DFT results

HSE06 gives Ti on B's site in BN (F-43m) (charge -1, spin 1, about Td symmetry, nucleus: Ti with 4 N at 1.89 Å, part of the defect and with the most spin) (remark: transition-metal guests' couplings missed their lab check; much of the isotropic part may be the PAW potential's error; the orbital term is left out, and may be large) a ⁴⁷Ti principal hyperfine coupling constant (smallest in magnitude) of 31.4 MHz, an intermediate-magnitude principal value of the ⁴⁷Ti hyperfine tensor of 31.4 MHz, a largest-magnitude principal value of the ⁴⁷Ti hyperfine tensor of 31.4 MHz and a core spin-polarisation contribution to the ⁴⁷Ti Fermi contact term of 47.1 MHz.
HSE06 gives the Ti-Zn pair ($\mathrm{Ti_{In}}$–$\mathrm{Zn_{In}}$) in bixbyite diindium trioxide (Ia$\bar{3}$, No. 206) (charge +1, spin 1/2, on the In site with 6 O at a mean 2.19 Å and the In site with 6 O at a mean 2.19 Å, about C1 symmetry, nucleus: Ti with 6 O at 1.88 to 2.16 Å, part of the defect, 5.7 Å from the atom with the most spin) (remark: transition-metal guests' couplings missed their lab check; a lower, rearranged state exists) a ⁴⁷Ti principal hyperfine coupling constant (smallest in magnitude) of 0.03 MHz, an intermediate-magnitude principal value of the ⁴⁷Ti hyperfine tensor of 0.03 MHz, a largest-magnitude principal value of the ⁴⁷Ti hyperfine tensor of -0.04 MHz and a core spin-polarisation contribution to the ⁴⁷Ti Fermi contact term of -0.01 MHz.
HSE06 gives Ir at the Ti position in tetragonal strontium titanium trioxide (charge +1, spin 1, about C1 symmetry, nucleus: Ti with 6 O at 1.86 to 2.11 Å, 3.99 Å from the atom with the most spin, mean of 2 alike) (remark: hardly checked against measurements for such a metal; some of the distortion may be the host's own) a ⁴⁷Ti principal hyperfine coupling constant (smallest in magnitude) of 0.52 MHz, an intermediate-magnitude principal value of the ⁴⁷Ti hyperfine tensor of 0.59 MHz, a largest-magnitude principal value of the ⁴⁷Ti hyperfine tensor of 0.61 MHz and a core spin-polarisation contribution to the ⁴⁷Ti Fermi contact term of -0.06 MHz.
HSE06 predicts that the Ti-H pair ($\mathrm{Ti_{Mg}}$–$\mathrm{H_{i}}$) in cubic magnesium monoxide (Fm$\bar{3}$m, No. 225) (charge 0, spin 1/2, about Cs symmetry, nucleus: Ti with 1 H at 1.62 Å and 6 O at 2.15 to 2.18 Å, part of the defect and with the most spin) (remark: transition-metal guests' couplings missed their lab check; much of the isotropic part may be the PAW potential's error; the orbital term is left out, and may be large) has a ⁴⁷Ti principal hyperfine coupling constant (smallest in magnitude) of 28.7 MHz, an intermediate-magnitude principal value of the ⁴⁷Ti hyperfine tensor of 29.6 MHz, a largest-magnitude principal value of the ⁴⁷Ti hyperfine tensor of 78.2 MHz and a core spin-polarisation contribution to the ⁴⁷Ti Fermi contact term of 58.8 MHz.